| crystal | space group | theory | result |
|---|---|---|---|
| LaBi₂O₄Cl | #123 | DFT-PBE | volume 18.4 Å³/atom |
| Ba2CoRhN2 | P-3m1 | hybrid DFT (HSE06) | computed bandgap 1.45 eV |
| Rb₂LaNb₂O₇ | #63 | DFT (r2SCAN) | formation energy per atom -2.92 eV atom⁻¹ |
| BaYCuCoO₅ | #99 | DFT (r2SCAN) | net magnetic moment μ 0.00 μB/atom |